Computed values

1. zinc-blende SnC in F-43m: HSE06@PBE calculated smallest valence-to-conduction band gap at the same k-point 1.524 eV
2. ordered In0.5Ga1.5O3 in #8, +1.5% (001) biaxial strain, out-of-plane dimension fixed: HSE06@PBE calculated electronic band gap 3.03 eV; vs observed: In0.5Ga1.5O3 (alloy): band gap = 4.55 eV (film)
3. CdPbSSe in #160, +0.8% (0001) biaxial strain: PBEsol lattice strain perpendicular to the (0001) planes -0.893 %
4. ordered W0.25Mo0.75Se0.25Te1.75, sheet: r2SCAN electronic density of states near the Fermi level (within about 0.2 eV) 0.232 states/eV per atom